DFT results

At the rev-vdW-DF2 level, solid Zr2(thd)2(OiPr)6 (P-1 molecular solid, Z(prim) = 1, ordered approximant of a disordered structure) (remark: this method missed its lab check on differences between like compounds; melting and decomposition are ignored; this method overstates metal-organics' vapor pressures, on average over tenfold; a very soft mode may overstate the entropy and pressure; this functional's sublimation energies depend on the pseudopotentials) shows a log10 of the vapor pressure in Pa (175 °C) of 0.3, a log10 of the vapor pressure in Pa (225 °C) of 2.5 and a log10 of the vapor pressure in Pa (275 °C) of 4.3.

According to r2SCAN-D4//rev-vdW-DF2, solid Mg(thf)(C5H5)2 (2 formula units per primitive cell of the C2/c molecular crystal) (remark: the same calculation in rev-vdW-DF2 missed its lab check on differences between like compounds; melting and decomposition are ignored; this method overstates metal-organics' vapor pressures, on average over tenfold; a very soft mode may overstate the entropy and pressure) has a log10 of the vapor pressure in Pa (25 °C) of -1.9, a log10 of the vapor pressure in Pa (75 °C) of 1.0, a log10 of the vapor pressure in Pa (125 °C) of 3.2, a log10 of the vapor pressure in Pa (175 °C) of 4.9 and a sublimation temperature at a vapor pressure of 1 Torr of 371 K.

At the PBE0-D4//rev-vdW-DF2 level, solid C8H18S2Te (SMILES CC(C)(C)S[Te]SC(C)(C)C) (2 formula units per primitive cell of the C2/c molecular crystal) (remark: the same calculation in rev-vdW-DF2 missed its lab check on differences between like compounds; melting and decomposition are ignored) shows a log10 of the vapor pressure in Pa (25 °C) of 0.6, a log10 of the vapor pressure in Pa (50 °C) of 1.9, a log10 of the vapor pressure in Pa (100 °C) of 3.8, a log10 of the vapor pressure in Pa (150 °C) of 5.3 and a sublimation temperature at a vapor pressure of 1 Torr of 329 K.

At the PBE0-D4//rev-vdW-DF2 level, solid Cu2(C9H19N2O)2 (C9H19N2O has SMILES CCOC(=NC(C)C)[N-]C(C)C) (2 formula units per primitive cell of the P21/c molecular crystal) (remark: the same calculation in rev-vdW-DF2 missed its lab check on differences between like compounds; melting and decomposition are ignored; this method overstates metal-organics' vapor pressures, on average over tenfold; a very soft mode may overstate the entropy and pressure) shows a log10 of the vapor pressure in Pa (25 °C) of -2.3 and a log10 of the vapor pressure in Pa (100 °C) of 2.3.

According to r2SCAN+rVV10//rev-vdW-DF2, solid Os(C7H7O)(C5H5) (C7H7O has SMILES CC([O-])=C1C=CC=C1) (hypothetical P21/c molecular crystal with 4 formula units in the primitive cell, packing taken from the Ru analog) (remark: the same calculation in rev-vdW-DF2 missed its lab check on differences between like compounds; melting and decomposition are ignored) has a log10 of the vapor pressure in Pa (25 °C) of -3.8, a log10 of the vapor pressure in Pa (75 °C) of -0.9, a log10 of the vapor pressure in Pa (125 °C) of 1.3, a log10 of the vapor pressure in Pa (175 °C) of 3.0 and a sublimation temperature at a vapor pressure of 1 Torr of 421 K.

According to rev-vdW-DF2, solid Fe(C8H7)(C5H5) (C8H7 has SMILES CC#Cc1ccc[cH-]1) (4 formula units per primitive cell of the P-1 molecular crystal) (remark: this method missed its lab check on differences between like compounds; melting and decomposition are ignored; this method overstates metal-organics' vapor pressures, on average over tenfold; this functional's sublimation energies depend on the pseudopotentials) has a log10 of the vapor pressure in Pa (25 °C) of -0.7, a log10 of the vapor pressure in Pa (75 °C) of 1.7, a log10 of the vapor pressure in Pa (125 °C) of 3.4 and a sublimation temperature at a vapor pressure of 1 Torr of 360 K.

At the PBE0-D4//rev-vdW-DF2 level, solid In(C4H10NO)(Me)2 (C4H10NO has SMILES CNCCC[O-]) (molecular crystal in P21, 2 formula units in the primitive cell, hypothetical structure modelled on the Ga analogue) (remark: the same calculation in rev-vdW-DF2 missed its lab check on differences between like compounds; melting and decomposition are ignored; this method overstates metal-organics' vapor pressures, on average over tenfold; the real compound may be bridged, and far less volatile) shows a log10 of the vapor pressure in Pa (100 °C) of 1.0.